Calculations on GaN (under biaxial strain of +2% in the (11-20) plane) with BEEF-vdW yield a computed VBM–CBM gap of 1.4 eV. As measured, unstrained GaN (P63mc) has a band gap of 3.39 eV (300 K). With EAM (force field), we obtain for TiMo2 in Cmcm (remark: without LO-TO splitting) a top zone-centre optical mode of 304 cm^-1. With DFT (LDA), we obtain for YAuSTe in R-3m an orientationally averaged effective hole mass (harmonic average) of 0.521 m₀. With PET-OMAD-S (machine-learned potential), we obtain for SiGe5 in P63mc a lowest optical-branch frequency at the BZ center (negative for an imaginary mode) of 39.48 cm^-1, a mean κ_lat (T = 300 K) of 27.79 W/mK, a κL perpendicular to c at 300 K of 30.81 W/mK, a lattice thermal conductivity in the c direction at 300 K of 21.77 W/mK and a direction-averaged lattice contribution to the thermal conductivity at 300 K with every element isotopically pure of 31.01 W/mK. With MS2, we obtain for TiGe2 in I4/mmm a DOS within ~0.2 eV of EF of 0.906 states/eV per atom and an average band velocity magnitude at EF of 4.363 10⁵ m/s. Calculations on SiO2 in C2221 (+2.4% shear strain between [100] and [010]) with DFT-PBEsol yield a lowest optical-branch frequency at the BZ center (negative for an imaginary mode) of 41.74 cm^-1, a mean clamped-ion dielectric constant of 2.229 and a zero-frequency electronic refractive index (directional average) of 1.493. As measured, unstrained SiO2 (amorphous) has an electronic permittivity of 2.25. As measured, unstrained SiO2 (quartz, P3121) has a refractive index of 1.5 (at 2000 nm). Calculations on Ir2PdLi3 in Cmmm (in the unit cell of Ir2PdZn3) with DFT-r2SCAN yield a lowest optical-branch frequency at the BZ center (negative for an imaginary mode) of 22.03 cm^-1. Calculations on ScAgPtZn in F-43m with DFT-PBEsol yield a lowest optical-branch frequency at the BZ center (negative for an imaginary mode) of 88.70 cm^-1. With evGW@r2SCAN, we obtain for Ba3Mg2Cu2P4 in P-3m1 (in the unit cell of Ba3Mg2Cu2As4) a computed lowest direct bandgap of 1.320 eV. Calculations on Ag2CuSbS4 in I-42m with DFT-PBEsol yield a lowest optical-branch frequency at the BZ center (negative for an imaginary mode) of 46.38 cm^-1. Calculations on YInS3 in Pnma with DFT-r2SCAN yield a volume per atom of 22 Å3/atom. With r2SCAN+rVV10, we obtain for SrLa2S2F4 in I4/mmm (under biaxial strain of -1% in the (001) plane) a volume per atom of 18 Å3/atom. With evGW0@PBEsol, we obtain for Au3TaS4 in P-43m a computed VBM–CBM gap of 1.1 eV. With GAM, we obtain for La2YO3 in P-3m1 (under biaxial strain of -2.4% in the (0001) plane) a DOS within ~0.2 eV of EF of 0.609 states/eV per atom, an E(ε) − E(0) of 12.25 meV/atom and a mean in-plane normal stress in the tension-positive convention of -4.380 GPa. Calculations on NaAcSbH in P-6m2 (uniaxially strained by -1% along [0001]) with DFT-HSE06 yield an average lateral strain of 0.131 %. Calculations on SrRuIrSe6 in P312 with OFR2 yield a DOS within ~0.2 eV of EF of 0.524 states/eV per atom. With MACE-MPA-0 (machine-learned potential), we obtain for InB2AsSb2 in P3m1 a B0 of 42 GPa. Calculations on HfZr3Hg2 in P4mm with r2SCAN+SOC yield a volume per atom of 22 Å3/atom. Calculations on Rb3Li2I5 in Immm with DFT-r2SCAN yield an electron effective mass m* of 0.32 m₀. Calculations on SrAg2Si2 in I4/mmm with MS-PBEl yield a DOS within ~0.2 eV of EF of 0.288 states/eV per atom. With DFT-PBEsol, we obtain for Nb3RuN4 in P-3m1 a lowest optical-branch frequency at the BZ center (negative for an imaginary mode) of 116.9 cm^-1, a phonon-induced electrical resistivity parallel to the basal plane at 300 K of 56.20 μΩ cm, a c-axis electron-phonon resistivity at 300 K of 223.9 μΩ cm, an electron-phonon coupling constant λ of 1.098 and a conduction-electron mean free path at 300 K of 2.134 nm. With DFT-r2SCAN, we obtain for MoV2N in P4/nmm a volume per atom of 12 Å3/atom. Calculations on Rb5H4Cl in Immm with DFT-r2SCAN (remark: without LO-TO splitting) yield a top zone-centre optical mode of 691 cm^-1. Calculations on CaPb2TeO6 in C2/m with DFT-PBEsol yield a lowest optical-branch frequency at the BZ center (negative for an imaginary mode) of 24.40 cm^-1, a mean clamped-ion dielectric constant of 5.457 and a zero-frequency electronic refractive index (directional average) of 2.336.